DFT results

crystal & symmetry & theory & highest LO frequency of the IR-active modes [cm-1] & expt. \\
\hline
ScI$_3$ & R$\bar{3}$ & r2SCAN and r2SCAN+rVV10 & 274 & - \\
MgSr$_4$Si$_2$N$_6$ & Fddd & r2SCAN & 927 & - \\
WMoSeS3 & P3m1 & r2SCAN and r2SCAN+rVV10 & 468 & - \\
IrSr$_3$O$_6$ & R$\bar{3}$ & r2SCAN and HSE06 & 678 & - \\
Tl6SBr4 & P4/mnc & r2SCAN and r2SCAN+rVV10 & 222 & - \\
Sr$_5$BaTe$_6$ & C2/m & r2SCAN and r2SCAN+rVV10 & 164 & - \\
CoLi$_2$GeS$_4$ & Pc & r2SCAN and HSE06 & 445 & - \\
IrSiSe & P2$_1$/c & r2SCAN & 477 & - \\
Bi2SnSe4 & R-3m & r2SCAN and r2SCAN+rVV10 & 175 & - \\
Cd(C2H6OS)2(SCN)2 & P-1 & r2SCAN and r2SCAN+rVV10 & 3153 & - \\
orthorhombic perovskite CaCsI$_3$ & - & r2SCAN and r2SCAN+rVV10 & 204 & - \\
Ni(VO)2(PO4)2·4H2O & I4/m & r2SCAN+U and HSE06 & 3604 & - \\
Tb$_2$CuGe$_4$O$_{12}$ & P$\bar{1}$ & r2SCAN and HSE06 & 902 & - \\
MnCaGe & P4/nmm & r2SCAN+U and HSE06 & 230 & - \\
CsCl-type RbBr & Pm$\bar{3}$m & r2SCAN and r2SCAN+rVV10 & 129 & RbBr (Fm-3m): zone-centre LO phonon = 3.804 THz \\
GaMoF6 & R-3 & r2SCAN+U and HSE06 & 648 & - \\